DFT results

| compound | space group | case | theory | remark | result |
|---|---|---|---|---|---|
| TiNi8 | No. 139 | (100) face, 11.1 Å thick | DFT-PBEsol | - | density of states within about 0.2 eV of the Fermi level 1.462 states/eV per atom; spin polarisation near the Fermi level -54.77 %; largest spin moment on one atom 0.657 μB |
| Mg6In2N | No. 225 | (111) face, 15.3 Å thick | HSEsol | - | density of states within about 0.2 eV of the Fermi level 0.368 states/eV per atom |
| Hf2AlC MAX phase | - | - | DFT-PBEsol | - | density of states within about 0.2 eV of the Fermi level 0.301 states/eV per atom; shear modulus (Hill average) 111.8 GPa; Young's modulus (Hill average) 266.2 GPa; elastic constant C11 304.6 GPa; elastic constant C12 68.15 GPa; elastic constant C13 70.31 GPa |
| MgAg3In3 | - | thin (0001)-oriented layer, approximately 11 Å thick, indexed in the ordered unit cell, with Sn on the outermost In sites | DFT-PBEsol | doubtful | density of states within about 0.2 eV of the Fermi level 0.623 states/eV per atom |